| compound | symmetry | system | theory | result |
|---|---|---|---|---|
| Rb2KTeH | P4/mmm | As substituting for Te, 1 in 8 | r2SCAN meta-GGA | ΔE_sub 2.84 eV |
| Cd3SeTe4Zn2 | Imm2, orthorhombic | (100) face, slab thickness = 8.8 Å | MS0 | calculated direct band gap 1.655 eV |
| NiZnAs | F-43m | neutral As-on-Ni antisite, 24-atom cell, from the pure elements | DFT (PBEsol) | defect formation enthalpy ΔHf 1.80 eV |
| SrZrO3 (strontium zirconium trioxide) | Pnma, orthorhombic | Rb_Sr, 1 out of 8 | PET-OMat-S (machine-learned potential) | ΔE_sub 3.78 eV |